Task: estimate the one-shot HSE06 on r2SCAN+rVV10 orbitals and geometries result for an unsupported 5-cation-layer Hf<sub>0.5</sub>Zr<sub>0.5</sub>O<sub>2</sub> (011) slab cleaved from the centrosymmetric orthorhombic Pbcn phase (indices based on a 4.9 × 5.7 × 5.2 Å unit cell, layered Hf/Zr ordering, bare surfaces) (remark: not checked against measurements).
Answer: energy of the crystal that it was cut from relative to the bulk monoclinic (P21/c) phase 82.2 meV per cation

Task: estimate the r2SCAN+rVV10 result for a slab model of the tetragonal ZrO<sub>2</sub> (112) surface (P42/nmc, free-standing, 8 cation layers) (indexed with a = 3.6 Å, b = 3.6 Å, c = 5.2 Å, coverage of 2 H<sub>2</sub>O per 37 Å² on each surface) (remark: not checked against measurements).
Answer: energy of the crystal that it was cut from relative to the bulk monoclinic (P21/c) phase 60.9 meV per cation

Task: estimate the r2SCAN on r2SCAN+rVV10 geometries result for a free-standing (101) slab of polar orthorhombic (Pca21) HfO<sub>2</sub> with 10 cation layers (polar axis [001], no adsorbates) (remark: not checked against measurements).
Answer: energy of the crystal that it was cut from relative to the bulk monoclinic (P21/c) phase 61.7 meV per cation